Simulation summary

Q: What does RPBE on rescaled rev-vdW-DF2 geometries give for Sn_Ru in the outermost atomic layer of Ru(0001) (remark: the same calculation in rev-vdW-DF2 missed its lab check on pure metals)?
A: The substitution energy (Sn taken from solid α-Sn, Ru returned to solid Ru) is -1.58 eV and the segregation energy (from the like site 4.2 Å deep, negative if this site is favored) is -2.41 eV.

Q: What does rev-vdW-DF2 give for Si-terminated C49-TiSi2(021) with one Ti atom 1.3 Å below the surface replaced by B (axes a < c < b, B relaxes off the site) (remark: this method missed its lab check on pure metals; the real surface would probably be partly covered by its own adatoms; a host atom moved far off its site; metastable, as a structure with a displaced host atom lies lower)?
A: The substitution energy (B taken from gaseous BH3 minus 3/2 H2, Ti returned to solid Ti) is 2.25 eV.

Q: What does DFT-r2SCAN give for an Ta atom occupying an Cu site in amorphous Cu50Ta50 (mean over sites) (remark: not checked against measurements; a learned potential made the glass; only 2 sites gave a value)?
A: The substitution energy (against bulk Ta and bulk Cu) is 0.67 eV.

Q: What does r2SCAN+rVV10 on rescaled rev-vdW-DF2 geometries give for one Cl atom filling a single Mo vacancy 2.4 Å beneath the Si-terminated (110) facet of Mo3Si (remark: the same calculation in rev-vdW-DF2 missed its lab check on pure metals; metastable, as a structure with a displaced host atom lies over 1 eV lower)?
A: The substitution energy (Cl taken from gaseous HCl minus ½ H2, Mo returned to solid Mo) is 4.85 eV and the segregation energy (from the like site 4.1 Å deep, negative if this site is favored) is 0.22 eV.

Q: What does r2SCAN+rVV10 on rescaled rev-vdW-DF2 geometries give for one Pt atom filling a single Ta vacancy 0.8 Å beneath the Si-terminated (10-12) facet of TaSi2 (remark: the same calculation in rev-vdW-DF2 missed its lab check on pure metals)?
A: The substitution energy (Pt taken from solid Pt, Ta returned to solid Ta) is 0.29 eV and the segregation energy (from the like site 4.2 Å deep, negative if this site is favored) is -1.54 eV.

Task: estimate the RPBE on rescaled rev-vdW-DF2 geometries result for Ge substituting for one Co atom 4.0 Å beneath the (0001) surface of ferromagnetic Co (remark: the same calculation in rev-vdW-DF2 missed its lab check on pure metals).
Answer: substitution energy (Ge taken from solid Ge, Co returned to ferromagnetic solid Co) -0.15 eV

Q: What does r2SCAN+rVV10 on rescaled rev-vdW-DF2 geometries give for the Br_Ta defect 4.6 Å below the Ta(110) surface (remark: the same calculation in rev-vdW-DF2 missed its lab check on pure metals)?
A: The substitution energy (Br taken from gaseous HBr minus ½ H2, Ta returned to solid Ta) is 2.42 eV.

Q: What does BEEF-vdW on rescaled rev-vdW-DF2 geometries give for the Hf_Ir defect 1.8 Å below the Ir(100) surface (remark: the same calculation in rev-vdW-DF2 missed its lab check on pure metals; the real surface reconstructs, unlike this one)?
A: The substitution energy (Hf taken from solid Hf, Ir returned to solid Ir) is -2.67 eV and the segregation energy (from the like site 3.8 Å deep, negative if this site is favored) is -0.46 eV.